DFT results

Task: estimate the SevenNet-0 (machine-learned potential) result for ordered InP0.6As0.4 in I-4m2 (remark: without LO-TO splitting).
Answer: top zone-centre optical mode 301 cm^-1